Relaxed structures from a DFT study of these cases:
- Pd in place of one Si atom in the top plane of the Si-terminated CoSi2(111) surface
- Pd in place of one Si atom 1.5 Å below the Si-terminated CoSi2(111) surface
- Pd in place of one Si atom 4.5 Å below the Si-terminated CoSi2(111) surface
- Pd in place of one Si atom 6.1 Å below the Si-terminated CoSi2(111) surface

They can include metastable forms, forms that only their symmetry keeps from distorting, and reference structures, such as a clean host or a free molecule. Many lattices were held, and may come from another functional. Learned potentials proposed many of the starting structures, and made any amorphous part.

A slab (16 Co, 1 Pd and 31 Si atoms), relaxed in rev-vdW-DF2 with the first 12 atoms held:
48
Lattice="7.5604 0 0 -3.7802 6.5475 0 0 0 24.3" pbc="T T F"
Si 0 2.183 5.5
Si 3.78 2.183 5.5
Si -1.89 5.456 5.5
Si 1.89 5.456 5.5
Co 1.89 1.091 6.272
Co 5.67 1.091 6.272
Co 0 4.365 6.272
Co 3.78 4.365 6.272
Si 0 0 7.043
Si 3.78 0 7.043
Si -1.89 3.274 7.043
Si 1.89 3.274 7.043
Si 1.893 1.09 8.56
Si 5.667 1.09 8.56
Si 0 4.369 8.56
Si 3.78 4.365 8.56
Co 3.78 0 9.367
Co 1.896 3.277 9.371
Co 5.665 3.277 9.371
Co 3.78 6.541 9.371
Si 0 2.182 10.091
Si 3.78 2.178 10.123
Si -1.886 5.458 10.123
Si 1.886 5.459 10.123
Si 3.78 0 11.665
Si 1.897 3.278 11.676
Si 5.664 3.278 11.676
Si 3.78 6.54 11.676
Co 0 2.182 12.394
Co 3.78 2.179 12.458
Co -1.887 5.458 12.457
Co 1.887 5.458 12.458
Si 1.87 1.103 13.175
Si 5.691 1.103 13.176
Si 0 4.341 13.176
Si 3.781 4.365 13.226
Si 0.001 2.182 14.717
Si 3.781 2.178 14.769
Si -1.886 5.458 14.769
Si 1.887 5.458 14.769
Co 1.866 1.105 15.458
Co 5.696 1.105 15.458
Co 0.001 4.336 15.458
Co 3.781 4.365 15.521
Si 0.001 0.02 16.166
Si -1.872 3.263 16.165
Si 1.874 3.263 16.165
Pd 3.78 0 16.452

A slab (16 Co, 1 Pd and 31 Si atoms), relaxed in rev-vdW-DF2 with the first 12 atoms held:
48
Lattice="7.5604 0 0 -3.7802 6.5475 0 0 0 24.3" pbc="T T F"
Si 0 2.183 5.5
Si 3.78 2.183 5.5
Si -1.89 5.456 5.5
Si 1.89 5.456 5.5
Co 1.89 1.091 6.272
Co 5.67 1.091 6.272
Co 0 4.365 6.272
Co 3.78 4.365 6.272
Si 0 0 7.043
Si 3.78 0 7.043
Si -1.89 3.274 7.043
Si 1.89 3.274 7.043
Si 1.891 1.089 8.561
Si 5.67 1.089 8.561
Si 0 4.366 8.558
Si 3.78 4.369 8.565
Co 0 0.004 9.374
Co -1.887 3.274 9.366
Co 1.887 3.274 9.366
Co 0 6.542 9.359
Si 0 2.187 10.142
Si 3.781 2.176 10.097
Si -1.887 5.457 10.124
Si 1.888 5.457 10.124
Si 0 0.019 11.683
Si -1.886 3.28 11.675
Si 1.886 3.28 11.675
Si 0.001 6.537 11.663
Co 3.78 2.179 12.402
Co -1.905 5.458 12.447
Co 1.906 5.457 12.447
Co 0 2.206 12.476
Si 1.881 1.092 13.207
Si 5.68 1.092 13.207
Si 0.001 4.389 13.217
Si 3.781 4.36 13.243
Si 3.78 2.128 14.645
Si 0.001 2.226 14.774
Si -1.914 5.47 14.759
Si 1.915 5.47 14.759
Co 1.88 1.109 15.515
Co 5.681 1.109 15.515
Co 0 4.45 15.516
Co 3.781 4.308 15.554
Si 3.781 6.545 16.166
Si -1.79 3.321 16.271
Si 1.791 3.322 16.272
Pd 3.78 2.2 17.087

A slab (16 Co, 1 Pd and 31 Si atoms), relaxed in rev-vdW-DF2 with the first 12 atoms held:
48
Lattice="7.5604 0 0 -3.7802 6.5475 0 0 0 24.3" pbc="T T F"
Si 0 2.183 5.5
Si 3.78 2.183 5.5
Si -1.89 5.456 5.5
Si 1.89 5.456 5.5
Co 1.89 1.091 6.272
Co 5.67 1.091 6.272
Co 0 4.365 6.272
Co 3.78 4.365 6.272
Si 0 0 7.043
Si 3.78 0 7.043
Si -1.89 3.274 7.043
Si 1.89 3.274 7.043
Si 1.89 1.091 8.562
Si 5.671 1.091 8.557
Si 0 4.365 8.562
Si 3.781 4.365 8.562
Co -1.89 3.275 9.362
Co 1.89 3.274 9.383
Co -3.779 6.547 9.362
Co -0.001 6.547 9.362
Si -0.007 2.178 10.121
Si 3.788 2.178 10.121
Si -1.89 5.456 10.139
Si 1.89 5.465 10.121
Si 3.786 0.003 11.663
Si 7.555 0.003 11.663
Si 1.891 3.274 11.699
Si 5.671 3.267 11.663
Co -1.889 5.456 12.41
Co 0.002 2.183 12.451
Co 3.78 2.183 12.451
Co 1.891 5.455 12.451
Si 1.891 1.099 13.245
Si 5.671 1.091 13.177
Si 0.007 4.361 13.246
Si 3.774 4.361 13.245
Si 0.019 2.193 14.76
Si 3.763 2.193 14.76
Si 1.891 5.435 14.76
Pd -1.889 5.456 14.827
Co 5.672 1.091 15.454
Co 1.891 1.164 15.588
Co 0.065 4.329 15.588
Co 3.718 4.329 15.588
Si 3.819 0.022 16.212
Si 7.524 0.022 16.211
Si 5.671 3.23 16.212
Si 1.891 3.274 16.272

A slab (16 Co, 1 Pd and 31 Si atoms), relaxed in rev-vdW-DF2 with the first 12 atoms held:
48
Lattice="7.5604 0 0 -3.7802 6.5475 0 0 0 24.3" pbc="T T F"
Si 0 2.183 5.5
Si 3.78 2.183 5.5
Si -1.89 5.456 5.5
Si 1.89 5.456 5.5
Co 1.89 1.091 6.272
Co 5.67 1.091 6.272
Co 0 4.365 6.272
Co 3.78 4.365 6.272
Si 0 0 7.043
Si 3.78 0 7.043
Si -1.89 3.274 7.043
Si 1.89 3.274 7.043
Si 1.89 1.083 8.553
Si 5.67 1.091 8.568
Si -0.008 4.369 8.553
Si 3.788 4.369 8.553
Co 1.89 3.274 9.348
Co -1.89 3.299 9.38
Co -3.758 6.535 9.38
Co -0.022 6.535 9.38
Si -0.002 2.181 10.089
Si 3.782 2.181 10.089
Si 1.89 5.459 10.089
Si -1.89 5.456 10.236
Si -1.89 3.297 11.689
Si 1.89 3.275 11.667
Si -3.76 6.537 11.689
Si -0.02 6.537 11.689
Co 0.006 2.186 12.383
Co 3.775 2.186 12.383
Co 1.89 5.451 12.383
Co -1.89 5.457 12.614
Si 5.67 1.092 13.111
Si 1.89 1.119 13.209
Si 0.023 4.352 13.209
Si 3.757 4.352 13.209
Si 0.015 2.191 14.687
Si 3.766 2.191 14.687
Si 1.89 5.44 14.687
Co 5.67 1.092 15.391
Co 1.89 1.115 15.487
Co 0.021 4.353 15.487
Co 3.76 4.353 15.487
Si 1.89 3.274 16.096
Si 3.851 0.041 16.186
Si 7.49 0.041 16.185
Si 5.67 3.192 16.186
Pd -1.89 5.457 16.85

A slab (16 Co, 1 Pd and 31 Si atoms), relaxed in rev-vdW-DF2 with the first 12 atoms held:
48
Lattice="7.5604 0 0 -3.7802 6.5475 0 0 0 24.3" pbc="T T F"
Si 0 2.183 5.5
Si 3.78 2.183 5.5
Si -1.89 5.456 5.5
Si 1.89 5.456 5.5
Co 1.89 1.091 6.272
Co 5.67 1.091 6.272
Co 0 4.365 6.272
Co 3.78 4.365 6.272
Si 0 0 7.043
Si 3.78 0 7.043
Si -1.89 3.274 7.043
Si 1.89 3.274 7.043
Si 1.899 1.096 8.551
Si 5.662 1.096 8.551
Si 0 4.365 8.57
Si 3.78 4.355 8.551
Co 0 0 9.309
Co 3.78 0.011 9.39
Co 1.9 3.268 9.391
Co 5.66 3.268 9.391
Si 0 2.191 10.134
Si 3.78 2.182 10.127
Si -1.883 5.452 10.134
Si 1.883 5.452 10.134
Pd 0 0 11.7
Si -1.876 3.282 11.706
Si 1.876 3.282 11.706
Si 0 6.532 11.706
Co 3.78 2.183 12.431
Co 0 2.24 12.513
Co -1.84 5.428 12.513
Co 1.84 5.428 12.513
Si 1.908 1.102 13.282
Si 5.653 1.102 13.282
Si 3.781 4.344 13.282
Si 0 4.365 13.296
Si 0.001 2.193 14.829
Si 3.781 2.182 14.786
Si -1.88 5.451 14.829
Si 1.881 5.45 14.829
Co 1.894 1.093 15.574
Co 5.668 1.092 15.574
Co 0.001 4.365 15.598
Co 3.781 4.361 15.574
Si 3.781 0.007 16.266
Si 1.898 3.27 16.266
Si 5.665 3.269 16.266
Si -3.779 6.547 16.287

A slab (16 Co, 1 Pd and 31 Si atoms), relaxed in rev-vdW-DF2 with the first 12 atoms held:
48
Lattice="7.5604 0 0 -3.7802 6.5475 0 0 0 24.3" pbc="T T F"
Si 0 2.183 5.5
Si 3.78 2.183 5.5
Si -1.89 5.456 5.5
Si 1.89 5.456 5.5
Co 1.89 1.091 6.272
Co 5.67 1.091 6.272
Co 0 4.365 6.272
Co 3.78 4.365 6.272
Si 0 0 7.043
Si 3.78 0 7.043
Si -1.89 3.274 7.043
Si 1.89 3.274 7.043
Si 1.89 1.091 8.565
Si 5.67 1.111 8.562
Si -0.018 4.355 8.562
Si 3.797 4.355 8.562
Co 0.047 0.027 9.352
Co 3.733 0.027 9.352
Co 1.89 3.22 9.351
Co -1.89 3.274 9.414
Si 0.012 2.175 10.148
Si 3.768 2.176 10.148
Si -1.89 5.47 10.148
Pd 1.89 5.456 10.167
Si 0.007 0.004 11.73
Si 3.773 0.005 11.729
Si -1.89 3.274 11.725
Si 1.89 3.266 11.73
Co -0.016 2.192 12.463
Co 3.797 2.193 12.463
Co -1.89 5.437 12.463
Co 1.89 5.457 12.562
Si 1.891 1.091 13.247
Si 5.671 1.102 13.308
Si -0.008 4.36 13.308
Si 3.788 4.361 13.308
Si -0.009 2.188 14.806
Si 3.788 2.188 14.806
Si -1.891 5.447 14.806
Si 1.889 5.457 14.835
Co 1.89 1.092 15.529
Co 5.67 1.095 15.601
Co -0.003 4.364 15.601
Co 3.782 4.364 15.601
Si 0.012 0.008 16.263
Si 3.767 0.008 16.263
Si -1.891 3.275 16.294
Si 1.89 3.26 16.263
